Computed values

tetragonal MoRhPt [I4mm] was studied in DFT-PBEsol, where its DOS within ~0.4 eV of EF equals 0.758 states/eV per atom.

Within DFT-PBEsol, the point defect N_C in tetragonal TiTaC2 [I4_1/amd] (sublattice concentration 1/16) is found to have a DOS within ~0.4 eV of EF of 0.279 states/eV per atom.

The point defect Co_Cu in hexagonal AuCu3 [P6_3/mmc] (sublattice concentration 1/18) was studied in DFT-r2SCAN (remark: doubtful), where its DOS within ~0.4 eV of EF equals 0.335 states/eV per atom and its net spin magnetic moment per cell equals 1.808 μ_B.

The point defect Nb_Ta in hexagonal Ta2RhAl3 [P6_3/mmc] (sublattice concentration 1/12) was studied in DFT-HSE06, where its DOS within ~0.4 eV of EF equals 0.460 states/eV per atom.

The point defect Co_Pd in cubic Y2Pd6B [Fm-3m] (sublattice concentration 1/24) was studied in r2SCAN+rVV10, where its DOS within ~0.4 eV of EF equals 0.391 states/eV per atom.

Within mBEEF, the point defect Pt_Ir in cubic ZrIrCoZn [F-43m] (sublattice concentration 1/8) (remark: doubtful: the cells may be in different spin or electronic states, so their differences needn't come from the stated change) is found to have a DOS within ~0.4 eV of EF of 0.552 states/eV per atom and a net spin magnetic moment per cell of 3.675 μ_B.

Within r2SCAN+rVV10, the point defect Sb_Ge (site 1 of 4) in monoclinic LaYNi2Ge4 [C2] (sublattice concentration 1/16) is found to have a DOS within ~0.4 eV of EF of 0.392 states/eV per atom.

Within DFT-HSE06, monoclinic BaSbAsP [C2] is found to have a DOS within ~0.4 eV of EF of 0.036 states/eV per atom.